First-principles data

Crystal  Case  Method  Remark  Result
O$_2$ as a molecular interstitial in an amorphous oxide with cation composition In:Ga = 1:1  at a site beside a void where it rests at charge 0 as a triplet O2 molecule, with O bonded to In at 2.43 Å, and O bonded to In at 2.42 Å  HSE06 (relaxed in HSE06)  a learned potential made the glass; not checked against measurements, and a related check on crystals missed; one site in one model  (0/2-) thermodynamic transition level below the conduction band edge 0.56 eV; (0/1-) thermodynamic transition level below the conduction band edge 0.93 eV; (1-/2-) thermodynamic transition level below the conduction band edge 0.19 eV
free pair of neutral oxygen and nickel atoms  energies in the center-of-mass system, collision at zero impact parameter, lowest state found  scalar-relativistic LDA  not checked against measurements  distance of closest approach at 1000 eV 0.3819 Å; distance of closest approach at 3000 eV 0.2389 Å
reaction AlCl₃* + ScCl₃* → AlCl₄* + ScCl₂* on the Al/Sc-terminated Al₃Sc(111) surface  -  r2SCAN+rVV10//rev-vdW-DF2  this method puts whole depositions too far uphill  ΔE$_r$ (each adsorbed species calculated separately) 1.32 eV
SiHMe3 adsorbed on bare cubic TaN(100), distorted  molecularly adsorbed at 0.65 per nm²  vdW-DF2  the same calculation in r2SCAN+rVV10 missed its lab check; the thin slab distorts; the surface is metastable, as it has a lower form; at best metastable, as a reacted form is lower in r2SCAN+rVV10  adsorption energy, defined as E(adsorbate/surface) − E(surface) − E(free adsorbate) -0.65 eV